Calculated properties

CsCl-type ScZn by r2SCAN → mean phonon frequency (Sc) 186 cm-1, mean phonon frequency (Zn) 122 cm-1
Pd<sub>3</sub>In<sub>7</sub> (space group Im-3m, no. 229) by r2SCAN → vibrational free energy (50 K) 19 meV/atom, vibrational free energy (100 K) 12 meV/atom, vibrational free energy (200 K) -16 meV/atom, vibrational free energy (298 K) -56 meV/atom, vibrational free energy (600 K) -223 meV/atom, vibrational free energy (1000 K) -505 meV/atom
CaPtGeO6 (space group P-31c), at 600 K by r2SCAN → median speed (heat carriers along the best direction) 2.4 km/s, median lifetime (heat carriers along the best direction) 5.2 ps
La<sub>2</sub>Hf<sub>2</sub>O<sub>5</sub>Te<sub>2</sub> (space group I4/mmm, no. 139), at 600 K by r²SCAN+rVV10 → lattice thermal conductivity (a) 4.5 W/(m K), lattice thermal conductivity (b) 4.5 W/(m K), lattice thermal conductivity (c) 1.3 W/(m K)
Sr<sub>4</sub>Se<sub>3</sub>S (space group R-3m, no. 166) by r²SCAN+rVV10 → rms displacement at 298 K (Sr, c) 0.094 Å, rms displacement at 298 K (Sr, perpendicular to c) 0.093 Å, rms displacement at 298 K (Se, c) 0.093 Å, rms displacement at 298 K (Se, perpendicular to c) 0.093 Å, rms displacement at 298 K (S, c) 0.095 Å, rms displacement at 298 K (S, perpendicular to c) 0.094 Å
Ca<sub>5</sub>Pb<sub>9</sub>MnSi<sub>9</sub>O<sub>33</sub> (space group P-6, no. 174) by r²SCAN+U (remark: without LO-TO splitting) → highest zone-center phonon frequency 1070 cm⁻¹
TaRuSb (space group F-43m, no. 216) by r2SCAN → largest longitudinal e 1.33 C/m², largest longitudinal d 8.4 pC/N, largest shear d 14.6 pC/N, size of hydrostatic d 0.0 pC/N, largest longitudinal g 30.1 mV m/N, largest thickness coupling k2 2.2 %
K<sub>5</sub>Nb(CN)<sub>8</sub> (space group I-4, no. 82) by r2SCAN (remark: has imaginary modes) → electronic permittivity 2.88, refractive index 1.70, birefringence 0.041, reflectance below the gap 0.067, electronic polarisability 35.3 Å³ per formula unit, highest polar longitudinal frequency 2140 cm-1